compound & symmetry & case & theory & remark & result \\
\hline
amorphous In-Ga oxide (In:Ga = 3:1) & - & O atom (bonded to 2 In and 1 Ga; to 3 In and 1 Ga without the defect; 2.38 Å from the defect) at interstitial H (charge -1; as a hydroxyl; nearest metals Ga at 2.4 Å, Ga at 2.5 Å, In at 2.7 Å, Ga at 2.8 Å and In at 3.0 Å) & r²SCAN & not checked against measurements; a learned potential made the glass; it may ionize in a larger cell; metals trap two of the electrons, and in HSE06 such forms are almost never as stable as charge +1; includes a lasting rearrangement of the glass; without the cell's charged background, about 0.2 eV higher per unit of positive charge; with the core hole its sign may differ & initial-state O 1s core-level binding energy shift relative to the O average in the defect-free film -0.13 eV; initial-state O 1s core-level binding energy shift relative to the same atom in the defect-free structure -0.45 eV \\
gas-phase reaction B(NEt2)3 + H2S → B(NEt2)2(SH) + HNEt2 & - & - & ωB97M(2)//PBE0-D3(BJ) & not checked against measurements & heat of reaction at 298 K (ΔH, negative if exothermic) 19.8 kJ mol⁻¹ \\
amorphous form of InGaZnO₄ & - & In atom (neighbours O at 2.07, 2.09, 2.19, 2.20 and 2.21 Å; nearest metal In at 3.23 Å; 2.36 Å from the defect) at an O vacancy (charge +2; the missing O was bonded to 1 In, 2 Ga and 1 Zn; nearest metals Ga at 2.3 Å, In at 2.4 Å, Ga at 2.5 Å, Ga at 2.8 Å and Zn at 2.9 Å) & HSE06 on r2SCAN geometries & such values missed their lab check, which had only other elements; a learned potential made the glass & quadrupole coupling constant C_Q of ¹¹⁵In 313 MHz; EFG asymmetry parameter η 0.21 \\
bare W(110) & - & tricarbonyl(trimethylenemethane)ruthenium adsorbed on a full inhibitor layer of pyridine (bound by pyridine → C5H4N* + ½ H2; 4.7 per nm²), 1.48 nm² cell & transition-state theory on optB88-vdW//r2SCAN+rVV10 & not checked against measurements; with estimated vibrations & log10[k_des,mol (s⁻¹)] at 150 °C 11.8; log10[k_des,mol (s⁻¹)] at 250 °C 12.9 \\
an N vacancy near the interface of pseudomorphic Al0.5Ga0.5N on GaN(0001) & - & 6.2 Å into the GaN from interface 2, the N face, (000-1), of GaN against Al0.5Ga0.5N, at a site bonded to 4 Ga & r²SCAN & one site in one model; the same calculation in HSE06 missed its lab check & U_eff = E(q+1) + E(q−1) − 2E(q) at q = +2 -0.03 eV; U_eff = E(q+1) + E(q−1) − 2E(q) at q = +1 2.57 eV; U_eff = E(q+1) + E(q−1) − 2E(q) at q = 0 0.15 eV \\
gas-phase dissociative electron attachment e⁻ + Rh(Me-amd)(CO) → Rh(Me-amd)⁻ + CO & - & Me-amd: N,N'-dimethylacetamidinato & ωB97M-V//ωB97X-D3(BJ) & not checked against measurements; a ground state's spin is unsure & thermochemical threshold at 0 K 1.89 eV \\
ZB InP & - & Nb_In, neutral, 2 unpaired electrons & r²SCAN & - & on-site IFC of Nb (isotropic) 13.4 eV/Å² \\
Ru(0001)-(2×2) with 0.25 ML of O in hcp sites & - & Cl atom (bonded to Si, and to Ru of the surface) of intact adsorbed SiH3Cl, coverage 0.99 per nm² & PBEsol ΔSCF on r2SCAN+rVV10 geometries & not checked against measurements; at best metastable, as a reacted form is lower & chemical shift of the chlorine 2p3/2 binding energy relative to chlorine bonded to silicon in SiH₃Cl vapour, corrected by adding the work function of the adsorbate-free surface -1.07 eV \\
gaseous Zr(OH)4 & - & - & PBE0-D3(BJ) & - & electric dipole moment 0.04 D; ε_HOMO -8.63 eV; calculated HOMO–LUMO gap 8.21 eV; vibrational zero-point energy 126.1 kJ mol⁻¹; standard-state entropy at 298 K 417 J/(mol K); harmonic frequency of the strongest IR band 4016 cm^-1 \\
gas-phase reaction Al(CH3CH(CH2)CH3)2(CH3O) → Al(CH3CH(CH2)CH3)2 + CH3O & - & - & a collision-limit estimate on r2SCAN-D4//PBE0-D3(BJ) with Lindemann falloff & not checked against measurements & log10 of the upper limit to the rate constant in s⁻¹ at 300 °C in 100 Pa of N₂ -22.9 \\
m-HfO₂ (001) slab in vacuum (P21/c, 6 cation layers) & - & at -3% biaxial strain, bare & r2SCAN on r2SCAN+rVV10 geometries & not checked against measurements & surface energy per unit area (mean of both faces, relative to the equally strained crystal) 1.60 J m-2; energy above the unstrained bulk P21/c phase 512.8 meV per cation; energy of the equally strained parent crystal relative to the unstrained bulk monoclinic (P21/c) phase 99.1 meV per cation; abs. face-to-face vacuum-level offset 0.00 eV \\
interstitial O in amorphous In-Ga-Zn-O with an In:Ga:Zn atomic ratio of 1:2:1 & - & at a site where it rests at charge 0 as a peroxide ion, with O bonded to Ga at 1.91 Å, Ga at 2.11 Å, and O bonded to Ga at 1.95 Å, Zn at 2.03 Å, Fermi level at the conduction band minimum, against ½O2 & DD-PBE0 & a learned potential made the glass; not checked against measurements, and a related check on crystals missed; one site in one model & defect formation energy, q = 0 0.71 eV \\
bare Co(0001) surface & - & reaction C6H17N2Si* + H2O → SiMe2(NMe2)2 + OH* at a full inhibitor layer of bis(dimethylamino)dimethylsilane (bound by SiMe2(NMe2)2 → SiC6H17N2* + ½ H2; 0.7 per nm²), 1.47 nm² cell & r2SCAN+rVV10 & - & net Bader charge of the reacting C atom at the TS -1.19 e; net Bader charge of the reacting O atom at the TS -1.20 e; net Bader charge of the reacting H atom at the TS 0.49 e \\
bare Cu(111) surface & - & reaction SiMe3* → SiMe2* + Me* (further dissociation; following SiMe3(NMe2) → SiMe3* + NMe2*; the grafted Si is bonded to three Cu of the surface), 0.88 nm² cell & r2SCAN+rVV10 & - & net Bader charge of the reacting Cu atom at the saddle point 0.08 e; net Bader charge of the reacting Si atom at the saddle point 1.77 e; net Bader charge of the reacting C atom at the saddle point -0.33 e \\
H⁺ elimination from BH₃⁺ in vacuum to yield BH₂ & - & - & ωB97M-V//ωB97X-D3(BJ) & not checked against measurements & ΔE_diss(0 K) 6.11 eV \\
Br-loss channel forming TiO⁻ in DEA to gaseous TiOBr & - & - & r2SCAN-D4//ωB97X-D3(BJ) & not checked against measurements & thermochemical threshold at 0 K 3.03 eV \\
gas-phase reaction AlMe2(NEtMe) → AlMe(NEtMe) + Me & - & - & a collision-limit estimate on ωB97M(2)//PBE0-D3(BJ) & not checked against measurements & common logarithm of an upper bound on the high-pressure-limit rate constant in s⁻¹ at 200 °C -21.0; common logarithm of an upper bound on the high-pressure-limit rate constant in s⁻¹ at 300 °C -14.2; common logarithm of an upper bound on the high-pressure-limit rate constant in s⁻¹ at 400 °C -9.4 \\
Zr(C₅H₅)₂Cl₂ crystal & - & molecular crystal, space group P-1, 4 formula units per primitive cell & rev-vdW-DF2 & this method missed its lab check on differences between like compounds; probably too high, as the crystal has no thermal expansion or disorder & ΔS_sub(298 K, 1 bar) 205 J/(mol K) \\
reactant complex (RC) of the protolysis SnCl₄(g) + N₂H₄(g) → Sn(NH₂NH)Cl₃(g) + HCl(g) & - & singlet & ωB97X-D3(BJ) & - & entropy change from the isolated reactants at 298 K and 1 bar -152.2 J/(mol K); Hirshfeld charge of the first reactant fragment -0.26 e \\
the aqueous cleavage of the Si-O bond of Si(OSiH3)(OH)2-OSiH3 (a cluster model of SiO2) by HF & - & 3 further explicit waters, etchant at 1 mol/L, associative path & ωB97M-V/SMD//B3LYP-D4 & this method missed its lab check & ΔG(separated reactants → reactant complex) at 25 °C 18.9 kJ mol⁻¹; first transition-state Gibbs energy referenced to infinitely separated reactants (silicon–fluorine bond formation and 2 hydrogen transfers, 25 °C) 55.1 kJ mol⁻¹; free energy of intermediate 1 (adduct) at 25 °C with respect to the separated reactants 44.4 kJ mol⁻¹; Gibbs free energy change from the separated reactants to the second intermediate, an adduct, at 25 °C 41.5 kJ mol⁻¹; Gibbs free energy of TS3 (Si-O bond cleavage) relative to the separated reactants at 25 °C 42.8 kJ mol⁻¹; Gibbs energy ΔG of the post-reactive complex relative to the reactants at infinite separation (25 °C) 12.3 kJ mol⁻¹ \\
α-cristobalite SiO₂(101) surface with 4.9 single silanol groups per nm² & - & band of the rock of CH3 bonded to N (the 4th highest in wavenumber of 5 such; 4 modes per cell) at the reacting site after the step O-H* + SiMe2(NMe2)2 → O-SiMe(NMe2)2* + CH4, 1.6 nm² cell & rev-vdW-DF2 & such values missed their lab check in r2SCAN+rVV10; the product may have lower forms & intensity-weighted band center in the harmonic approximation 1072 cm^-1 \\
BP & F-43m & Si on B's site at the coherent twin boundary on (111), a rotation twin, charge +1 & PBEsol on rescaled r2SCAN geometries (VASP) & not checked against measurements; uncertain by about 0.005 eV from the potential step across the fault & dopant segregation energy at the site closest to the fault plane, taken from the side of the polar fault with the lower dopant energy, negative values meaning segregation is favored -0.047 eV \\
polar orthorhombic HfO₂ with Ti substituting for 6.25% of the cations & - & clamped to the polar phase's (001) plane at -2% biaxial strain, in its own lowest orientation, one quasi-random Hf30Ti2O64 cell & r2SCAN+rVV10 & - & effective number of nearest neighbors of Ti 6.0; mean bond length around Ti 2.017 angstrom; effective number of nearest neighbors of Hf 6.7; mean bond length around Hf 2.128 angstrom; effective number of nearest neighbors of O 3.4; mean bond length around O 2.118 angstrom \\
reaction Ir(C2H4)2Cp(g) + Al(CH3)3(g) → IrAl(s) + CpH(g) + 2 C2H4(g) + 2/3 C2H2(g) + 5/3 CH4(g) & - & - & ωB97M-V with measured sublimation enthalpies and rev-vdW-DF2's formation energy of the solid & this method missed its lab check & ΔrH(298 K) -0.70 eV \\